Calculated properties

## MgHfO3 (space group R-3)
HSE06 hybrid DFT results
remark: doubtful: two programs disagree under PBEsol
electron effective mass m*: 1.82 mₑ

## CaHf₄Zn₅ (space group P4/mmm), (110) facet, film 9.4 angstroms in thickness
HSE06 hybrid DFT results
E_vac − EF: 3.92 eV

## Tl₂InBiBr₆ (space group R3), point defect Te_Br (site 2 of 2), site fraction 1/18
DFT (PBEsol) results
substitutional energy: 1.74 eV

## BaIrPtGa₂ (space group P4/nmm)
DFT (PBEsol) results
density of states N(E) averaged over approximately EF ± 0.2 eV: 0.438 states/eV per atom

## ScPd₂In₂ (space group P-3m1), (0001) facet, film 5.5 angstroms in thickness
WC results
remark: doubtful: it includes the strain energy of another functional's geometry
specific surface energy: 1.08 J m⁻²

## PuRh₃ (space group Pm-3m), (111) facet, film 6.8 angstroms in thickness
MACE-MPA-0 (machine-learned potential) results
specific surface energy: 1.53 J m⁻²

## Zn₃Sn₂O₇ (space group Cmc2₁), point defect Hᵢ⁰, supercell size: 48 atoms, reference: pure elements
N12 results
remark: doubtful: it includes the strain energy of another functional's geometry
formation energy E_f: 0.51 eV

## Fe4IrAl5 (space group P4/mmm), (110) surface, 8.2 Å film
r2SCAN meta-GGA results
net spin moment: 0.99 μB/atom

## YB₆ (space group Pm-3m), point defect Dy_Y, site fraction 1/8
DFT (PBEsol) results
density of states N(E) averaged over approximately EF ± 0.4 eV: 0.192 states/eV per atom
spin polarisation of the electronic states near the Fermi level: -38.20 %
total spin magnetic moment of the cell: 4.481 Bohr magnetons
largest local magnetic moment (spin contribution): 4.479 Bohr magnetons

## Ti₃Te₂ (space group I4/mmm), point defect V_Ti⁰ (10-fold site), periodic cell with 45 atoms
rVV10 results
density of states N(E) averaged over approximately EF ± 0.4 eV: 0.896 states/eV per atom

## Fe3Si (space group P4/mmm), neutral Fe-on-Si antisite, 32-atom cell, Fe-rich
DFT-LDA results
formation energy E_f: 0.11 eV

## Cs₂Cd₂OSe₂ (space group C2/m), (010) facet, film 10.8 angstroms in thickness
r2SCAN+D4 results
ionization energy: 4.59 eV

## Y₃MoC₃ (space group Cmcm), point defect V_C⁰ (site 2 of 2), supercell size: 28 atoms, reference: pure elements
DFT-LDA results
remark: doubtful: it includes the strain energy of another functional's geometry
formation energy E_f: 1.31 eV

## WTiSiC₃ (space group P3m1), (11-20) facet, film 4.7 angstroms in thickness
r2SCAN+SOC results
remark: doubtful: the gap is so narrow that the bands may be crossed or inverted
theoretical electronic band gap: 0.14 eV

## SnSbTe3 (space group P21/m)
r2SCAN meta-GGA results
density of states N(E) averaged over approximately EF ± 0.4 eV: 0.402 states/eV per atom

## MnZn₄Ga₈ (space group Immm)
r2SCAN meta-GGA results
remark: doubtful: the cell and its end members may not have kept one structure
energy relative to the composition-weighted average of MnGa₁₂ and MnZn₁₂ in their Im-3 forms: -8.071 meV/atom